PBEsol+DMFT run on L12 Fe3Pt in Pm-3m, Zn substituting for Pt, 25% Zn finished: largest long-lived d-shell local moment in the paramagnetic state = 1.842 μB, maximum instantaneous local moment of a d shell = 2.412 μB
r²SCAN+rVV10 run on CsHPtF6 in C2, Ga substituting for Pt, 1 in 4 finished: total spin moment per cell = 1 μB, maximum site-projected spin moment = 0.188 μB
SCAN run on Sc4Ge2Sb in I-42d, Si substituting for Ge, 1 in 8 finished: mean density of states in a window of roughly ±0.4 eV centred on E_F = 0.717 states/eV per atom
r²SCAN+rVV10 run on hexagonal MgRh2 in P63/mmc, (10-10) surface plane, 13.2 Å thick finished: γ_surf = 1.96 J/m2
DFT-HSE06 run on tetragonal Rb2HgGeSe4 in I-4, (100) surface plane, 3.9 Å thick finished: ionization potential (IP) = 5.77 eV
HSE12 run on trigonal CsKZn2As2 in P-3m1 finished: computed minimum direct band gap = 1.318 eV, hole conductivity effective mass (directional harmonic mean) = 0.170 m0
DFT-r2SCAN run on tetragonal MgIrZn2 in I-4m2, (100) surface plane, 7.5 Å thick finished: E_vac − E_F = 4.02 eV
HISS run on monoclinic NaSnF2Cl in P21/m, (010) surface plane, 9.9 Å thick (remark: doubtful: it includes the strain energy of another functional's geometry) finished: γ_surf = 0.17 J/m2